Formula; Symmetry; Theory; me* [mₑ]
Mg2Cs2Si2O7; P-31m; LAK; 0.40